{"formula": "AgZn2GaO4 (silver zinc gallium oxide)", "sg": "I-42m", "case": "Sr_Ag, assuming phase equilibrium with the bulk decomposition products", "xc": "r2SCAN with HSE06 band edges", "remark": "further charges may be stable", "charge-state +1 formation energy (E_F at the VB maximum) [eV]": -0.63, "charge-state 0 formation energy (E_F at the VB maximum) [eV]": 0.99}